compound & symmetry & system & functional & remark & formation energy [eV] \\
\hline
rhombohedral TlGaPAs & R3m & neutral As on the Ga site, 28-atom supercell, referenced to the pure elements & PBEsol+D3 & doubtful: it includes the strain energy of another functional's geometry & 1.78 \\
trigonal SnSi$_3$ & P-3m1 & neutral vacant Sn site, Sn-rich limit, 32-atom supercell & DFT-PBEsol & - & 1.54 \\
monoclinic NiTi & P2$_1$/m & neutral vacant Ti site, 24-atom supercell at -1.5% equibiaxial strain parallel to (010), Ti-rich growth conditions & DFT-PBE & - & 2.76 \\
trigonal Ge$_3$Si & P3m1 & neutral vacant Ge site (site 9 of 9), Si-rich limit, 36-atom supercell & optB88-vdW & doubtful: it includes the strain energy of another functional's geometry & 2.24 \\
L11 NiCu & R-3m & neutral Cu vacancy, 32-atom cell, Cu-rich & SevenNet-0 (machine-learned potential) & - & 0.78 \\
monoclinic Al$_2$PAs & Cm & neutral vacant Al site (site 2 of 6), 48-atom supercell, referenced to the pure elements & MACE-MPA-0 (machine-learned potential) & - & 3.49 \\
triclinic Ge$_3$Si$_4$ & P1 & neutral Ge on the Si site (site 4 of 8), Si-rich limit, 28-atom supercell & DFT-PBE & - & -0.04 \\
rhombohedral thallium bismuth sulfide & R-3m & neutral vacant Tl site, 28-atom supercell, referenced to the pure elements & SCAN & doubtful: it includes the strain energy of another functional's geometry & 1.41 \\
rhombohedral manganese sulfide & R-3m & neutral H at an interstitial site, Mn-rich limit, 28-atom supercell & DFT (r2SCAN) & - & 2.02 \\
tetragonal InAlSb$_2$ & P-4m2 & neutral interstitial Al, 32-atom supercell, referenced to the pure elements & MACE-MPA-0 (machine-learned potential) & - & 1.46 \\
Sn2GeSi & R3m & neutral Sn-on-Si antisite, 28-atom cell, from the pure elements & DFT (r2SCAN) & doubtful: it includes the strain energy of another functional's geometry & -0.32 \\
tetragonal niobium phosphide & I4$_1$md & neutral vacant P site, P-rich limit, 36-atom supercell & DFT (r2SCAN) & doubtful & 4.21 \\
orthorhombic PtNiSi$_2$ & Pmn2$_1$ & neutral Si on the Pt site, 32-atom supercell, referenced to the pure elements & SevenNet-0 (machine-learned potential) & - & 2.04 \\
trigonal Cd$_3$Hg$_3$S$_2$Se$_4$ & P3m1 & neutral vacant Hg site (site 1 of 3), 36-atom supercell, referenced to the pure elements & DFT (LDA) & doubtful: it includes the strain energy of another functional's geometry & 2.87 \\
monoclinic SnGeSi$_4$N$_8$ & Pm & neutral vacant Si site (site 4 of 4), 28-atom supercell, referenced to the pure elements & PW91 & doubtful: it includes the strain energy of another functional's geometry & 10.76 \\
L12 lanthanum tristannide & Pm-3m & neutral interstitial La, La-rich limit, 32-atom supercell & DFT (LDA) & doubtful: it includes the strain energy of another functional's geometry & 0.01 \\
GdSb & Fm-3m & neutral Sb vacancy, 32-atom cell, Sb-rich & PET-OMat-S (machine-learned potential) & - & 2.72 \\
monoclinic Sn$_3$GeSe$_8$ & C2/m & neutral vacant Sn site (site 1 of 2), 24-atom supercell, referenced to the pure elements & DFT (LDA) & doubtful: it includes the strain energy of another functional's geometry & 3.13 \\
gamma-MgH2 & Pbcn & neutral Li interstitial, 24-atom cell, H-rich & DFT (r2SCAN) & - & 1.65 \\
trigonal InAl$_2$Sb$_3$ & P3m1 & neutral vacant Sb site (next to 4 Al), 24-atom supercell, referenced to the pure elements & MACE-MPA-0 (machine-learned potential) & - & 3.18 \\
W2S3Se & P-3m1 & neutral W vacancy (next to 3 S and 3 Se), 36-atom cell, from the pure elements & PET-OMat-S (machine-learned potential) & doubtful: it includes the strain energy of another functional's geometry & 4.70 \\
α-Sr$_3$P$_2$O$_8$ & R-3m & neutral vacant P site, 52-atom supercell, referenced to the pure elements & DFT (r2SCAN) & - & 14.06 \\
rhombohedral SnGeSTe & R3m & neutral S on the Te site, 28-atom supercell, referenced to the pure elements & RPBE & doubtful: it includes the strain energy of another functional's geometry & -0.38 \\
Ga3AlO6 & Cm & neutral Li interstitial, 30-atom cell, from the pure elements & DFT-PBE & doubtful: it includes the strain energy of another functional's geometry & 1.40 \\